Calculated properties

Ti3Ir/F-terminated diamond(001) stack by DFT-r2SCAN -> interfacial energy -1.97 J/m2
tetragonal AgInS2(110) with a tetragonal CuInSe2(110) overlayer, fit 2 by r²SCAN+rVV10 with HSE06 band edges (remark: not checked against measurements) -> VBM of the film relative to the substrate 0.62 eV, CBM of the film relative to the substrate -0.09 eV